Pt₉CrSc₂ in P4/mmm, tetragonal / PET-OMat-S (machine-learned potential) (remark: without LO-TO splitting) / highest Γ-point phonon frequency 246 cm^-1
SrSbO₃ in C2/m, monoclinic / PBEsol (remark: without LO-TO splitting) / highest Γ-point phonon frequency 586 cm^-1
CaBa₂B₂O₆ in R3̄m, rhombohedral / WC (remark: without LO-TO splitting) / highest Γ-point phonon frequency 1216 cm^-1
NbCo2Ag in Fm-3m / PET-OMat-S (machine-learned potential) (remark: without LO-TO splitting) / highest Γ-point phonon frequency 221 cm^-1
InNi₄Au in P6̄m2, hexagonal / SevenNet-l3i5 (machine-learned potential) (remark: without LO-TO splitting) / highest Γ-point phonon frequency 240 cm^-1
Al₄MgLa in F4̄3m, cubic / MACE-MPA-0 (machine-learned potential) (remark: without LO-TO splitting) / highest Γ-point phonon frequency 338 cm^-1
MnGe₂O₅ in P1̄, triclinic / MACE-MPA-0 (machine-learned potential) (remark: not the ground state; without LO-TO splitting) / highest Γ-point phonon frequency 762 cm^-1
ScCs₂I₅ in P4/mmm, tetragonal / PBEsol (remark: without LO-TO splitting) / highest Γ-point phonon frequency 208 cm^-1